Calculated properties

RPBE//r2SCAN+rVV10 gives the reaction Hf(dmae)* + Hdmae(g) → Hf(dmae)2* + H* (on O) (dmae = 2-dimethylaminoethoxide) at a top Hf atom (originally bonded to 6 O) on clean (-111)-oriented slab of monoclinic HfO2 (1.31 nm² cell) (remark: not checked against measurements; a state may be metastable; crowded by its periodic images) a reaction energy of the ligand's uptake of -0.16 eV.
HSE06-D3(BJ)//r2SCAN+rVV10 predicts that the reaction AlH2* + F* + SiH4(g) → AlH3* + SiH3F(g) at a top Al atom (originally bonded to 2 O and 2 F) on amorphous Al2O3 with 7.2 F per nm² (1.11 nm² cell) (remark: not checked against measurements; a state may be metastable; one patch of a glass that a learned potential made; the surface is metastable, as it has a lower form) has a reaction energy of the ligand's uptake of 1.35 eV.